Computed values

Q: What does LDA give for Ag2HgGeSSe3 (Cm, #8) ((001) plane strained biaxially by +1%)?
A: The elastic strain energy is 0.680 meV/atom and the ⟨σ_∥⟩ (tension positive) is 0.448 GPa.

Task: estimate the GFN1-xTB (tight binding) result for Si2CGe (I-42d, #122) ((001) plane strained biaxially by -2.25%).
Answer: mean atomic volume 15.7 Å³ per atom

Task: estimate the LDA result for SbInO3 (R3c, #161).
Answer: mean atomic volume 14.3 Å³ per atom

Task: estimate the SevenNet-0 (machine-learned potential) result for hcp Al (P63/mmc) (+0.8% uniaxial strain along [0001]).
Answer: elastic strain energy 0.160 meV/atom and uniaxial normal stress (compression negative) 0.388 GPa

Task: estimate the AM05 result for Ru3Mo3N4 (P4mm, #99).
Answer: magnetic moment 0.04 Bohr magnetons per atom

Q: What does PBEsol give for HfAs (P4/nmm, #129)?
A: The bulk resistivity at room temperature is 24.0 μΩ·cm.

Task: estimate the rev-vdW-DF2 result for tetragonal diplatinum silicide (uniaxial [001] strain of +2%).
Answer: lowest Γ-point phonon frequency excluding acoustic modes (imaginary reported as negative) 123.0 cm^-1

Q: What does SCAN+rVV10 give for SrCaC2O6 (R-3)?
A: The formation enthalpy is -2.52 eV/atom.

Q: What does r2SCAN give for Cu2CdGeTe4 (I-42m) (-0.8% uniaxial strain along [001])?
A: The elastic strain energy is 0.214 meV/atom and the uniaxial normal stress (compression negative) is -0.298 GPa.

Task: estimate the HSE06 result for NiRhAl2 (P4/mmm, #123).
Answer: density of states within about 0.2 eV of the Fermi energy 0.355 states/eV per atom, Fermi velocity averaged over the Fermi surface 7.124 10⁵ m/s, elastic tensor component C11 330.8 GPa, elastic tensor component C12 85.88 GPa, elastic tensor component C13 149.0 GPa and elastic tensor component C33 301.8 GPa

Q: What does LDA give for CaScSe2 (P4/mmm, #123)?
A: The mean atomic volume is 21.3 Å³ per atom.

Task: estimate the PET-MAD-S 1.6 (machine-learned potential) result for CaSF (C2/m, #12).
Answer: lowest Γ-point phonon frequency excluding acoustic modes (imaginary reported as negative) 85.19 cm^-1